Computed values

When V3(BO3)2 (Pnnm) (double counting: following, bands: r2scan, kelvin: 600) is calculated with r²SCAN+DMFT at 600 K, the fractional character of one magnetic ion type at the poorer band-gap edge from DMFT is 71 %.